Computed values

Compound; System; Theory; Remark; Result
pseudomorphic iridium on palladium (100); -; rev-vdW-DF2; the same calculation in r2SCAN+rVV10 missed its lab check on wetting; "energy per atom to add monolayer 1 from the unstrained bulk metal (negative if it wets) 0.89 eV; energy per atom to add monolayer 2 from the unstrained bulk metal -0.16 eV; energy per atom to add monolayer 3 from the unstrained bulk metal 0.02 eV; change in surface energy from the first monolayer, against the bulk metal 1.85 J/m²; binding energy per atom of the first monolayer against free atoms (positive if bound) 6.82 eV; energy per atom to bury the first monolayer under the substrate's top layer -0.57 eV"
amorphous phase of In-Ga-Zn-O with 2:1:1 cation stoichiometry; "Ga atom (bonded to 4 O; 3.94 Å from the defect) at an O vacancy holding one H (charge +1; as H on metal; the missing O was bonded to 3 In and 1 Ga; nearest metals In at 2.0 Å, Ga at 2.0 Å, In at 2.7 Å, In at 3.3 Å and Ga at 3.6 Å)"; r²SCAN; "not checked against measurements; a learned potential made the glass; without the cell's charged background, about 0.2 eV higher per unit of positive charge; with the core hole its sign may differ"; "initial-state Ga 1s binding-energy shift (relative to its element's mean in the defect-free film) -0.21 eV; initial-state Ga 1s binding-energy shift (relative to the same atom without the defect) -0.12 eV"
the gas-phase ion-pair formation e⁻ + AuMe(C2H4) → AuMe⁻ + C2H4⁺ + e⁻; -; CCSD(T)//ωB97X-D3(BJ); not checked against measurements; thermochemical threshold energy at 0 K 11.01 eV
gas-phase reaction Ni(vtms)(CO)3 → Ni(vtms)(CO)2 + CO; vtms: vinyltrimethylsilane; a collision-limit estimate on CCSD(T)//PBE0-D3(BJ); not checked against measurements; "log10 of an upper bound on the high-pressure rate constant in s⁻¹ (200 °C) 9.4; log10 of an upper bound on the high-pressure rate constant in s⁻¹ (300 °C) 10.9; log10 of an upper bound on the high-pressure rate constant in s⁻¹ (400 °C) 11.9"
bare (110) face of NiAl; "surface Ni atom (bonded to 6 Al and 4 Ni, and to I of the adsorbate; 0.2 Å below the adsorbate-free surface's top heavy atom; one of 3 alike) beside reacted TiI4 (split into I3Ti (on Ni) and I (on Al and Ni)), coverage 1.08 × 10¹⁴ cm⁻²"; r²SCAN on r²SCAN+rVV10 geometries; other products may be lower; "Bader charge of Ni (ground state) -1.52 e; Bader charge of Ni (with the core hole, counting its charge) -0.72 e; range of the initial-state Ni 2p3/2 shifts over the like atoms (highest less lowest) 0.10 eV"
amorphous phase of In-Ga-Zn-O with 2:3:1 cation stoichiometry; "H atom (neighbours In at 1.79 Å (which has 4 O), In at 2.06 Å (5 O); nearest O at 2.49 and 2.63 Å) at interstitial H (charge -1; as H on metal; nearest metals In at 1.8 Å, In at 2.1 Å, Ga at 2.9 Å, In at 3.0 Å and Ga at 3.4 Å)"; r²SCAN; "such values missed their lab check, which had only other elements; a learned potential made the glass; usually not the lowest form at this charge"; "quadrupole coupling C_Q of ²H 0.064 MHz; field-gradient asymmetry η 0.10"
gas-phase reaction Ti(hmds)(OMe)3 → Ti(OMe)3 + hmds; hmds: bis(trimethylsilyl)amido; ωB97M(2)//PBE0-D3(BJ); not checked against measurements; bond dissociation enthalpy at 298 K 382.9 kJ/mol
Co(CH2CHCH2)(CO)2 adsorbed on Co/Si-terminated CoSi(100) precovered with 3.8 CO per nm²; 1.56 nm² cell; RPBE//rev-vdW-DF2; "the same calculation in rev-vdW-DF2 missed its lab check on clean surfaces; an adsorbed state may be short-lived"; formation energy (against Co(s), CH4(g), H2O(g) and H2(g)) 6.42 eV
aqueous cleavage of the Ta-N bond of TaO(OH)2-NHTaO(OH)2 (a cluster model of the oxidised surface of a nitride of Ta) by HO2⁻ (keeping its O-O bond); 3 additional explicit waters, etchant concentration 1 mol/L, via initial coordination of the entering group to the metal; B3LYP-D4/C-PCM; "this method missed its lab check; a lower path may exist; the metal has fewer neighbors than in many solids, so may react far more easily than its film; the metal may hold too few waters; ωB97M-V's barriers on metals are below measured ones; forms with a further bridge, which can be much lower, were left out"; Gibbs energy rise at 25 °C (between the two points that set ωB97M-V's barrier) 52.4 kJ/mol
CoI(ads) → Co(ads) + I(ads) on mixed Al/Co-terminated CoAl(110); -; RPBE//rev-vdW-DF2; "this method puts whole depositions too far uphill; the program warned about an electronic state; may include the slab's own magnetism"; reaction energy (each species adsorbed separately) -0.31 eV
gas-phase reaction ZnBr2 + H2O → ZnBr(OH) + HBr; -; ωB97M-V; -; "magnitude of the transition state's imaginary frequency 232 cm-1; O-H distance in the transition state (breaking bond) 1.603 Å; Zn-Br distance in the transition state (breaking bond) 2.792 Å; Br-H distance in the transition state (forming bond) 1.493 Å; Zn-O distance in the transition state (forming bond) 1.819 Å"
amorphous InGaZnO4 cooled from the melt at 3 K/ps; "O atom (bonded to 1 In and 2 Ga; to 1 In, 2 Ga and 1 Zn without the defect; 3.84 Å from the defect) at interstitial H (charge -1; as a hydroxyl; nearest metals Ga at 2.4 Å, In at 2.6 Å, Ga at 2.7 Å, Ga at 2.9 Å and Zn at 3.1 Å)"; r²SCAN; "such values missed their lab check; a learned potential made the glass; metals trap two of the electrons, and in HSE06 such forms are almost never as stable as charge +1; the sign means little, as η is near 1"; "quadrupole coupling C_Q of ¹⁷O 4.85 MHz; field-gradient asymmetry η 0.97"